First-principles data

At the HSE06 level, a (11-20) slab of rhombohedral ScLaSe2 [R-3m] (film thickness 4.0 Å) shows a calculated Eg of 0.00 eV.

At the HSE06 level, tetragonal Al4InSb5 [I-4m2] shows a calculated lowest direct band-gap energy E_dir of 1.634 eV.

According to PBEsol+DMFT, monoclinic TiZr3Se12 [Cm] has a maximum dynamically screened moment of a d shell in the paramagnetic state of 0.017 μB and a maximum short-time (τ = 0) d-shell moment of 1.502 μB.

According to PET-OMat-S+D3(BJ) (machine-learned potential), monoclinic Ga2InTeSSe [Cm] has an isotropic shear modulus μ (Hill approximation) of 14.56 GPa, an isotropic Young's modulus in the Voigt–Reuss–Hill (VRH) scheme of 36.61 GPa, a highest phonon frequency at q = 0 for the cell used in the calculation of 311.9 cm^-1, an energy of mixing ΔE_mix (reference states: InGa2Te2Se and InGa2S2Se, both in space group Cm) of 7.572 meV/atom and a polycrystalline Poisson's ratio ν (Hill average) of 0.257.